Calculated properties

1. Y₃Si₂(301) surface (space group No. 127): DFT-r2SCAN vacuum work function 3.4 eV
2. Mg₄Ag₃Sn(011̄5) surface (space group No. 166): DFT-r2SCAN surface energy γ 0.8 J/m2
3. Sc₂Ti₃Si₄ (space group No. 14): r²SCAN+rVV10 density 3.91 g/cm³, formation energy with respect to competing phases -33 meV atom⁻¹, cohesive energy 5.61 eV/atom, density of states at the Fermi energy 0.70 per eV per atom
4. Ruddlesden–Popper bilayer strontium ruthenate(010) surface (space group No. 68), sites: 1: RPA, on RPBE's structures E_ads(H) from the RPA 0.31 eV
5. CaBi₂O₄ (space group No. 12): DFT-HSE06 calculated band gap Eg 3.7 eV
6. Mg15ZnSn16O48 (space group R3): r²SCANh magnetization M 0.0 Bohr magnetons per atom
7. HgHf4N3 (space group P63/mmc), (0001) surface: DFT-r2SCAN surface energy γ 1.7 J/m2
8. SrTa2O6 (space group Pbam): DFT-r2SCAN modulus of rigidity 64.9 GPa, Young's modulus 168 GPa
9. CsBiMgSe₃ (space group No. 63), Vac_Se⁰, Se-rich chemical potentials: r²SCAN+rVV10 E_f 2.7 eV
10. Ti₁₆BN₁₅ (space group No. 229), spin polarisation off: DFT-r2SCAN density 5.35 g/cm³, cohesive energy 6.64 eV/atom, density of states at the Fermi energy 0.416 per eV per atom
11. Ti₃Cu₄Ga₄ (space group No. 71): DFT-r2SCAN elongation of the equilibrium crystal shape 1.09, equilibrium morphology flatness 1.133, area fraction of the dominant facet family in the Wulff shape 37 %, average surface energy γ_avg of the Wulff particle 1.63 J/m2, formation energy of a 5-nanometer particle -0.144 eV/atom, Wulff shape sphericity Ψ 0.94
12. SrNi₁₀Bi₆ (space group No. 62): DFT-r2SCAN incompressibility 85 GPa